rev-vdW-DF2 predicts that N2H4 on Rh(111) at an initial Cp coverage of 1.3 nm⁻² (cell cross-section 1.57 nm^2) has a shortest bond from adsorbate N to surface Rh of 2.15 Å, a N-H bond length within the adsorbate of 1.03 Å and a N-N bond length within the adsorbate of 1.47 Å.